Calculated properties

With optPBE-vdW, we obtain for the Al_Sn defect in Sn2Pd6P (P31m) (1 in 12) (remark: doubtful: it includes the strain energy of another functional's geometry) a substitution energy of -1.08 eV.

Calculations on the In7Mg2 (0001) surface (P-31m) (14.6 Å film) with DFT-r2SCAN yield a surface energy of 0.53 J/m².

Calculations on the neutral Ca_i defect in Mg3Ca4 (R-3) (28-atom cell, Ca-rich) with SCAN+rVV10 (remark: doubtful: it includes the strain energy of another functional's geometry) yield a formation energy of 1.20 eV.

With r2SCAN+SOC, we obtain for the Sn_Si defect (site 2 of 2) in Pt10GeSi4 (P-1) (1 in 8) a density of states within about 0.4 eV of the Fermi level of 0.222 states/eV per atom.

With AM05, we obtain for the (010) surface of Ca2PbSnO6 (P21/c) (5.8 Å film) a calculated band gap of 1.42 eV.

Calculations on the Sn4AgCo2 (0001) surface (R-3m) (9.0 Å film) with DFT-PBEsol yield a surface energy of 0.97 J/m².

With DFT-r2SCAN, we obtain for Sn2Rh2Sr (P4/nmm) a lattice constant a of 4.546 Å, a lattice constant c of 10.73 Å, a density of 7.953 g/cm³, a mean distance to the nearest neighbour of 2.807 Å and a shortest distance between two atoms of 2.636 Å.

Calculations on the Al6AsSb5 (100) surface (C2) (6.4 Å film) with HSE12 (remark: doubtful: it includes the strain energy of another functional's geometry) yield a surface energy of 0.69 J/m².